Calculated properties

According to RPBE, Mn2P2O7 (P21/c) (+0.8% biaxial strain in the (001) plane) (remark: not the ground state) has an electron effective mass of 3.48 m_e.
According to DFT-LDA, InS (P63/mmc) (on the lattice of InSe) has an electron effective mass of 0.09 m_e. Measurements on unstrained InS (orthorhombic, Pnnm) find an electron mass of 0.4 m_e.
At the GGA-PBEsol level, Ag5Cl3I2 (Immm) shows an electron effective mass of 0.20 m_e.
According to GGA-PBE, SnSi2S6 (C2) has an electron effective mass of 0.50 m_e.
At the PBE+D3(BJ) level, In4Se3S (P3m1) shows an electron effective mass of 0.08 m_e.
At the rSCAN level, a sheet of Bi2Sb4Te9 shows an electron effective mass of 0.11 m_e.
According to r2SCAN meta-GGA, SrBiO2I (Cmcm) (-1% uniaxial strain along [100]) has an electron effective mass of 0.55 m_e.
According to GGA-PBE, ZnSc2Se4 (I-42m) has an electron effective mass of 0.66 m_e.
At the LAK level, GeSi5N8 (Pm) shows an electron effective mass of 0.45 m_e.
At the GGA-PBEsol level, cubic perovskite PbSnO3 (Pm-3m) (on the lattice of CaSnO3) shows an electron effective mass of 0.27 m_e.
At the r2SCAN meta-GGA level, high quartz (SiO2) (+2% axial strain in the [0001] direction) shows an electron effective mass of 0.52 m_e. When SiO2 (amorphous) is measured, the electron mass is 0.5 m_e (film, tunnelling effective mass, thermally grown thin oxide, Fowler-Nordheim tunnelling).
According to GGA-PBE, AlSc3O6 (R3) (+1.5% axial strain in the [0001] direction) (remark: doubtful) has an electron effective mass of 2.61 m_e.
At the r2SCAN+rVV10 level, HgCl (I4/mmm) shows an electron effective mass of 0.59 m_e.
At the PBEsol+U level, TaNb2VO10 (Pm) (-1% uniaxial strain along [010]) (remark: doubtful: the differences between the cells may be largely numerical noise or rounding) shows an electron effective mass of 1.46 m_e.
According to GGA-PBEsol, Ba4CaSn5O15 (P4/mmm) has an electron effective mass of 0.17 m_e.
According to GGA-PBE, Ag2InAlO4 (P1) has an electron effective mass of 0.36 m_e.
According to GGA-PBEsol, a 2D sheet of GeSb2Te4 (remark: doubtful) has an electron effective mass of 0.11 m_e.
According to GLLB-SC, cubic BaZrO3 (Pm-3m) has an electron effective mass of 0.60 m_e.
At the vdW-DF-cx level, RbGaH4 (I-4m2) (strained +4.5% in shear between [001] and [110]) shows an electron effective mass of 0.39 m_e.
According to PBE+D3(BJ), Cd3HgS2Se2 (Pmm2) ((100) in-plane biaxial strain of +1.5%) (remark: doubtful: the gap is so narrow that the bands may be inverted) has an electron effective mass of 0.04 m_e.
According to rev-vdW-DF2, NaAgCl2 (P4/mmm) has an electron effective mass of 0.30 m_e.
According to GGA-PBE, CaPbTi2O6 (P4mm) (+1.5% uniaxial strain along [110], other dimensions held) (remark: doubtful) has an electron effective mass of 0.92 m_e.
According to GGA-PBEsol, LaLuIn2O6 (R32) has an electron effective mass of 0.39 m_e.
At the optB88-vdW level, Tl2SnCl6 (Fm-3m) shows an electron effective mass of 0.43 m_e.
According to GLLB-SC, Cs2PtC2 (P-3m1) has an electron effective mass of 0.41 m_e.
At the GGA-PBEsol level, Sr2GaSbO6 (Fm-3m) shows an electron effective mass of 0.19 m_e.
At the vdW-DF level, cotunnite-type SnCl2 (Pnma) (+4.5% biaxial strain in the (100) plane, other dimensions held) (remark: doubtful) shows an electron effective mass of 0.89 m_e.
At the r2SCAN meta-GGA level, NaAlSi2O6 jadeite ((001) in-plane biaxial strain of -1.5%) shows an electron effective mass of 0.44 m_e.
According to PBE+D4, a 2D sheet of ZnHgBr4 (biaxially strained in plane by +2.4%) (remark: doubtful) has an electron effective mass of 0.48 m_e.
At the GGA-PBE level, ScTaO4 (P-4m2) (remark: doubtful) shows an electron effective mass of 0.69 m_e.
At the AM05 level, SrBi2TiO6 (R32) shows an electron effective mass of 0.89 m_e.
According to vdW-DF-C09, CdCl2-type NiCl2 (R-3m) (remark: doubtful) has an electron effective mass of 1.47 m_e.